[r2SCAN+rVV10] one Ni atom on free-standing monolayer 1T-PtS2 with two S vacancies, one in each face and as close as they can be, at the transition state for passing through: energy cost of deforming the sheet = 0.63 eV
[r2SCAN+rVV10//rev-vdW-DF2] Pt(CH3C(O)CHC(CH2)O) adsorbed on Si-terminated PtSi(011) (axes b < a < c) (remark: the same calculation in rev-vdW-DF2 missed its lab check): energy of formation from Pt(s), CH4(g), H2O(g) and H2(g) = 4.35 eV
[ωB97M-V//ωB97X-D3(BJ)] gas-phase Ti(NH2)3⁺ production via e⁻ + Ti(NH2)4 → Ti(NH2)3⁺ + NH2 + 2e⁻ (remark: not checked against measurements): 0 K thermochemical limit for the reaction = 10.01 eV
[r2SCAN+rVV10//rev-vdW-DF2] bromine transfer from adsorbed Al(CH3CH(CH2)CH3)Br to the Al/Sc-terminated Al3Sc(111) surface leaving adsorbed Al(CH3CH(CH2)CH3) (remark: this method puts whole depositions too far uphill): reaction energy with each species adsorbed separately = -0.06 eV
[r2SCAN + Boltzmann transport with electron-phonon scattering] Pt2CdZn intermetallic (P4/mmm, no. 123) (remark: this method missed its lab check): a-axis phonon-limited resistivity at 295 K = 3.85 μΩ·cm, c-axis phonon-limited resistivity at 295 K = 2.70 μΩ·cm, phonon-limited electrical resistivity at 295 K from the direction-averaged conductivity = 3.37 μΩ·cm, λ_mfp at 295 K, from ρλ/ρ_e-ph = 34.2 nm
[DFT-r2SCAN] ferroelectric orthorhombic HfO2, complex formed by a C-for-O substitution and a vacancy on the O sublattice, lowest formation energy configuration for each q (remark: its two charges lie on unlike sites or axes; not checked against measurements): E(-2/-4) - E_VBM = 4.78 eV, shift per unit pressure of the (-2/-4) defect level measured from the valence band edge, E_T − E_V = 18 meV/GPa, pressure coefficient of the (-2/-4) transition level relative to the conduction band, as depth below the CBM = -7 meV/GPa
[rev-vdW-DF2] AlHBr2(a) → AlBr2(a) + H(a) on the Mo(110) facet (remark: this method puts whole depositions too far uphill): reaction energy with each species adsorbed separately = -0.07 eV
[DFT-PBEsol] Zn-doped polar orthorhombic HfO2 (Pca2₁) with Zn on 9.38% of cation sites and charge-compensating vacancies on 4.69% of O sites, cell and ions relaxed to zero stress, single Hf29Zn3O61 SQS cell, single-domain state, 1 along the long axis, 3 along P measured from the fluorite phase (remark: not checked against measurements): C44 = 65 GPa, C55 = 67 GPa, C66 = 91 GPa
[PBEsol ΔSCF on r2SCAN+rVV10 geometries] clean RuAl(110), C atom (in C2H5Zn; bonded to 2 H, C and Zn) of reacted ZnEt2 (split into C2H5Zn (on Ru) and C2H5 (on Ru)), coverage = 1.00/nm2 (remark: its lab check passed, but had no case like this; other products may be lower): C 1s binding energy (referenced to the Fermi level, calibrated to one measured line) = 283.33 eV
[ωB97M-V/SMD//B3LYP-D4] the first transition state in the aqueous cleavage of the Zr-N bond of Zr(OH)3-NHZr(OH)3 (a cluster model of the oxidised surface of a nitride of Zr) by F⁻, 3 further explicit waters, etchant at 1 mol/L, a path on which the metal first binds the new group; at this point: Zr-F forms: Wiberg bond index (WBI) for the Zr-N bond to the departing group = 0.45, IAO partial charge of the central Zr = 1.75 e, net atomic charge of the leaving N from IAO population analysis = -0.99 e, Zr-F WBO (bond being formed) = 0.10
[HSE06 ΔSCF on r2SCAN+rVV10 geometries] amorphous Al2O3 with 7.2 OH per nm², C atom (in C3H7Cl2Si; bonded to 2 H and 2 C) of reacted Si(nPr)Cl3 (split into C3H7Cl2Si (on O) and Cl (with no bond to the surface)), coverage 0.90 per nm² (remark: its lab check passed, but had no case like this; one small patch, and a learned potential made the glass; the surface is metastable, as it has a lower form; other products may be lower): C 1s XPS peak position on a binding-energy scale zeroed at the adsorbate-free surface's vacuum level and calibrated with one measured line = 290.09 eV
[r2SCAN+rVV10] free-standing (101) slab of polar orthorhombic (Pca21) ZrO2 with 8 cation layers, polarization along c, per 37 Å² cell: 2 H2O on each side, 1 H⁺ removed from the positive side and added to the negative side (remark: not checked against measurements): cation layer 7 effective coordination number (layers numbered from the +P face) = 6.9, cation layer 8 effective coordination number (layers numbered from the +P face) = 6.2
[ωB97M-V//ωB97X-D3(BJ)] the gas-phase dissociation BF(OH)2 → B(OH)2 + F (remark: not checked against measurements): bond dissociation energy at 0 K = 7.26 eV
[DFT-PBEsol] TiO2 in the rutile structure with Al on 2 of the Ti sites and 1 O site left vacant in 16 formula units, most stable candidate in the search, -2% biaxially strained (001) layer with Cm symmetry, rutile prototype axes with b ≥ a, monodomain at 0 K with no strain relaxation (remark: the same calculation in r2SCAN+rVV10 missed its lab check; the rutile cell can't hold a distortion that may lower it; functionals disagree on whether it's polar; seems to include a switch that may be irreversible; the cell is polar, so this may be a frozen ferroelectric's response; undoped rutile TiO2 comes out much too soft): out-of-plane dielectric constant between fields of ±1 MV/cm = 249, through-thickness polarization induced by a 1 MV/cm field (polarity with the weaker response) = 19.00 μC/cm², out-of-plane energy storage density at 1 MV/cm (stiffer polarity) = 6.31 J/cm³
[rev-vdW-DF2] TMA/Ti(0001) (clean surface), coverage 0.84 per nm², reacted: split into AlC3H7 (on Ti) and 2 × H (on Ti), 2 C-H bonds opened (remark: the same calculation in r2SCAN+rVV10 missed its lab check; the program warned about an electronic state; counts from the monomer, though the vapour can be largely dimers; other products may be lower): reactive adsorption energy E_ads vs. gas-phase adsorbate (more negative = stronger binding) = -4.40 eV
[HISS] (O2)_i in a-GaZnO (Ga:Zn = 1:2), void-adjacent site where it sits as triplet O2 in charge state 0, neither O bonded to a metal, E_F at the CBM, relative to O2 gas (remark: a learned potential made the glass; not checked against measurements, and a related check on crystals missed; without dispersion; one site in one model): formation energy of the defect in the 0 charge state = 0.25 eV
[HSE06 on r2SCAN geometries] amorphous 2:1:1 indium-gallium-zinc oxide, In atom (bonded to 5 O; 3.88 Å from the defect) (the lower in coupling of 2 such) at an O vacancy holding one H (charge +1; as H on metal; the missing O was bonded to 1 In, 1 Ga and 2 Zn; nearest metals In at 1.9 Å, Zn at 2.0 Å, Zn at 2.1 Å, Ga at 2.2 Å and Ga at 3.6 Å) (remark: such values missed their lab check, which had only other elements; a learned potential made the glass): C_Q (e²qQ/h) of ¹¹⁵In = -300 MHz
[rev-vdW-DF2] bare Cu2O(111), ordered monolayer of the phosphonic acid C11H25O3P (R-PO(OH)2 → RPO3H* + H*, R = undecyl, H* on a surface anion), 4.84 molecules per nm², 3 per cell (remark: this kind of calculation missed its lab check; a non-stoichiometric surface may be more stable; not every molecule is bonded to the surface; protons moved, so the layer isn't quite the equation's product; includes a rearrangement of the surface): film thickness from the topmost atom of the uncoated substrate to the topmost atom of the monolayer, ignoring hydrogen = 15.2 Å
[r2SCAN+rVV10] adsorbate-free Si(001)-(2×1), reaction H2O(g) → OH* + H* (dissociative adsorption; OH goes to the Si atom and H to the Ge atom) at neighbouring atoms of two dimers in one row (bare Si and bare Ge), surface cell area 2.36 nm²: TS distance between the O and Si atoms that become bonded = 1.79 Å, TS distance between the H and Ge atoms that become bonded = 1.82 Å, transition-state interatomic distance of the O–H bond broken in the reaction = 1.33 Å, lower bound on the magnitude of the imaginary frequency at the transition state = 1222 cm^-1
[ωB97M-V/SMD//B3LYP-D4 with no outer waters] [Ge(C4H4O6)(OH)3(H2O)]⁻ dissolved in water, distorted octahedral, singlet, ligand bound by 1 alcohol O and 1 carboxyl O, protonated at alcohol O and carboxyl O; ligand, in any protonation state: L-tartrate: Wiberg bond order from Ge to the ligand's alcohol O = 0.59, ligand carboxyl O–Ge Wiberg bond order = 0.43, lowest Ge–OH Wiberg bond index = 0.61, highest WBI among the Ge–OH bonds = 0.69, Wiberg index of the germanium–water bond = 0.18
[transition-state theory on optB88-vdW//r2SCAN+rVV10] methylated amorphous SiO2 with 2.8 Si-CH3/nm² and 1.4 OH/nm² (model of SiOCH), reaction C5H9O2* + H2 → tBuCOOH + H* at a full inhibitor layer of pivalic acid (bound by tBuCOOH + OH* → C5H9O2* + H2O; 0.7 per nm²), 10 Pa gas pressure, 1.45 nm² cell (remark: r2SCAN+rVV10 missed its lab check on layers' densities and losses; one patch of a glass that a learned potential made; the slab may have a lower form): Arrhenius activation energy referenced to the adsorbed state at 250 °C = 1.84 eV, log10(k/s⁻¹) from the adsorbed state at 250 °C = -8.6, log10 of the back-reaction rate constant in s⁻¹ at 250 °C = 3.9, base-10 logarithm of the product desorption rate constant in s⁻¹ at 250 °C = 12.8, log10 of the reaction probability at 250 °C = -20.0
[DFT-r2SCAN] zinc-blende AlSb, C-for-Al substitution, net charge +1 e: distance between C and its 4 nearest Sb neighbours = 2.32 Å, stretching force constant between carbon and each of its 4 nearest antimony atoms = 4.0 eV/Å²
[scalar-relativistic r2SCAN] Rb–Tl pair (neutral atoms, isolated), lowest-lying state found, measured from the free-atom dissociation limit (remark: not checked against measurements; lacks spin-orbit coupling, which matters here): interaction energy ΔE_int at 1.8 Å = 13.48 eV, interaction energy ΔE_int at 2 Å = 6.820 eV, interaction energy ΔE_int at 2.2 Å = 3.344 eV, interaction energy ΔE_int at 2.4 Å = 1.503 eV, interaction energy ΔE_int at 2.6 Å = 0.546 eV, interaction energy ΔE_int at 2.8 Å = 0.080 eV
[r2SCAN+rVV10] P21/c ZrO2 co-doped with 6.25% Al and 3.12% Ce on the cation sublattice, charge-compensated by vacancies on 1.56% of O sites, zero stress, one Zr29Al2CeO63 special quasirandom structure (SQS) (remark: not checked against measurements): Hill-averaged bulk modulus = 176 GPa, G_VRH = 90 GPa
[r2SCAN+rVV10] surface-fluorinated bixbyite-type In2O3(111) with 3.4 F atoms/nm² in bridging positions, etch step HF(g) → F (on 1 In) + H (on 1 O) (HF splitting its H-F bond, starting over In and O), 1.78 nm² supercell: ΔE_ZPE of adsorption into the pre-reaction state = 0.06 eV, ZPE correction to ΔE_rxn (product relative to separated reactants) = 0.11 eV
[transition-state theory on CCSD(T)//PBE0-D3(BJ)] gas-phase reaction Si(nPr)(OMe)3 + HF → Si(nPr)F(OMe)2 + MeOH (remark: not checked against measurements; the barrier from the reactants' complex may be much higher): common logarithm of the pseudo-unimolecular rate constant in s⁻¹ at 200 °C with the co-reactant at 100 Pa = -4.7, common logarithm of the pseudo-unimolecular rate constant in s⁻¹ at 300 °C with the co-reactant at 100 Pa = -3.5, common logarithm of the pseudo-unimolecular rate constant in s⁻¹ at 400 °C with the co-reactant at 100 Pa = -2.7
[DFT (LDA)] w-Ga0.75Sc0.25N:Y with Y at 12.5% of cation sites, zero stress, one Ga30Sc12Y6N48 special quasirandom structure (SQS) (remark: not checked against measurements): a lattice parameter = 3.334 Å, lattice constant c = 5.124 Å
[LDA on r2SCAN geometries] gallium arsenide (GaAs) (F-43m, no. 216), shear displacement of 1/6[11-2] across the (111) slip plane, glide set, ε_xx = ε_yy = −2% with z along the slip-plane normal (remark: not checked against measurements): unstable stacking fault energy γ_usf with relaxation only normal to the slip plane = 1443 mJ/m², generalized stacking fault energy (GSFE) at the end of the slip path, relaxed only normal to the fault plane = 36.2 mJ/m²
[r2SCAN+rVV10//rev-vdW-DF2] formation of NH2NH* and H* from N2H4* on the Ru(0001) slab with EtCp preadsorbed at a surface density of 1.3 nm⁻², 1.59 nm² surface supercell (remark: not checked against measurements): reaction energy with each species adsorbed separately = -0.84 eV
[RPBE//rev-vdW-DF2] (CH3)2NNH2* on W(110) (remark: the same calculation in rev-vdW-DF2 missed its lab check): surface binding energy of the adsorbate, E_b (negative if bound) = -0.72 eV, formation energy (gas-phase references: CH4, NH3, H2) = 3.19 eV
[scalar-relativistic CCSD(T)] Ti–Lu pair (neutral atoms, isolated), lowest electronic state found, unrestricted calculation (remark: less sure, as one determinant describes the pair poorly; unlike r2SCAN's): number of unpaired electrons (n_α − n_β) at r = 2 Å = 1
[DFT-r2SCAN] a-InGaZnO4 with interstitial O, at a site where it rests at charge 0 as a peroxide ion, with O bonded to In at 2.22 Å, and O bonded to Ga at 1.92 Å, Ga at 2.08 Å, In at 2.39 Å, Fermi level at the conduction band minimum, against ½O2 (remark: a learned potential made the glass; not checked against measurements, and a related check on crystals missed; a single hole may be bound too weakly; one site in one model; includes a lasting rearrangement of the glass): formation energy of the defect in the -1 charge state = 0.03 eV